| compound | symmetry | case | method | remark | m_e* [m0] | experiment |
|---|---|---|---|---|---|---|
| lithium chloride | No. 194 | - | WC | - | 0.46 | - |
| AlGa₂ScN₄ | No. 156 | under biaxial strain of +1.2% in the (0001) plane | DFT-LDA | - | 0.23 | - |
| WMoSSe₃ | No. 156 | uniaxial [0001] strain of +1.5% | GLLB-SC | - | 0.72 | - |
| LaBe₂N₂Cl | No. 187 | - | DFT (PBEsol) | - | 0.68 | - |
| HfAl₂CaO₆ | No. 123 | at 6 gigapascals | DFT (PBE) | - | 0.57 | - |
| Ga₃InSe₂S₂ | No. 156 | under biaxial strain of +3.6% in the (101̄0) plane | PBE+D3(BJ) | - | 0.16 | - |
| cadmoselite (cadmium(II) selenide) | - | - | PBE+D3 | - | 0.06 | electron mass 0.13 m_e (mean value) |
| HgB₂TiO₆ | No. 148 | - | RPBE | - | 1.07 | - |
| YBe₂N₂Cl | No. 187 | under biaxial strain of -1.6% in the (0001) plane | DFT-LDA | - | 0.97 | - |
| Y2ScAlN4 | I4/mmm | - | mBJ | doubtful | 0.41 | - |
| Mg2ZnCdO4 | P-4m2 | - | PBE+D3 | - | 0.25 | - |
| HgZn5S4Se2 | Cm | +0.5% biaxial strain in the (001) plane | PBE+D3 | - | 0.13 | - |
| thenardite (anhydrous sodium sulfate) | No. 70 | under biaxial strain of +3% in the (001) plane | r2SCAN meta-GGA | - | 0.53 | - |
| CsRbSn2Br6 | P4/mmm | - | LAK | - | 0.18 | - |
| MgBi2TiO6 | R3 | - | DFT-LDA | - | 0.88 | - |
| BaAl2SnO6 | R32 | at 1.5 GPa | DFT (PBE) | - | 0.19 | - |
| corundum-type indium sesquioxide | - | - | DFT (PBE) | - | 0.16 | In2O3 (Ia-3): electron mass 0.3 m_e (density-of-states) |
| AlSc₂InN₄ | No. 115 | uniaxial [100] strain of -2.25% | DFT (PBE) | - | 0.32 | - |
| GeSnO₂ | No. 99 | - | rev-vdW-DF2 | - | 0.29 | - |
| ScPb2NbO6 | Pmm2 | -4.5% biaxial strain in the (010) plane, other dimensions held | DFT (PBE) | doubtful | 1.00 | - |
| TiGe₃O₈ | No. 12 | under biaxial strain of +2% in the (010) plane | DFT (PBE) | - | 1.20 | - |
| Tl3BiCl6 | Fm-3m | - | DFT (PBEsol) | - | 0.66 | - |
| Sr2HfZrO6 | P4/mmm | - | revPBE | - | 0.51 | - |
| MoSeTe | P-6m2 | - | rev-vdW-DF2 | - | 0.71 | - |
| NbTaLi₂O₆ | No. 148 | +1% [112̄0] uniaxial strain, lateral dimensions fixed | DFT (PBEsol) | doubtful | 0.60 | - |
| Cd2ZnSeTe2 | Imm2 | +1% biaxial strain in the (100) plane | DFT (PBEsol) | - | 0.05 | - |
| MgNa₂F₄ | No. 139 | - | PBE+D3(BJ) | - | 0.57 | - |
| HfSiC₂ | No. 8 | - | DFT (PBEsol) | doubtful | 0.72 | - |
| titania | No. 154 | - | r2SCAN meta-GGA | - | 1.21 | TiO2 (anatase, I41/amd): electron mass 1 m_e (approximate) |
| WSSe | - | two-dimensional crystal, uniaxial ε = +4% along the shortest lattice translation | WC | - | 0.29 | - |
| MoWTe₄ | - | two-dimensional crystal, uniaxial ε = +1.5% along the shortest lattice translation | GLLB-SC | - | 0.39 | - |
| In₂SeS | No. 187 | under biaxial strain of -0.8% in the (0001) plane | PBE+D3(BJ) | - | 0.11 | - |